DFT results

Task: estimate the TASK result for an O vacancy with 2 N in place of 2 O beside it near the interface of amorphous SiO2 on β-Ga2O3(-201) (1.0 Å into β-Ga2O3 from interface 1) (remark: one site in one model; shallow levels aren't counted; involves a charge at which two N have bonded as N2 or its anion; the defect moves or rebonds away from this site; includes a wider rearrangement of the stack).
Answer: stable charge with the Fermi level at the VBM of β-Ga2O3 4 e and stable charge with the Fermi level at the CBM of β-Ga2O3 0.00 e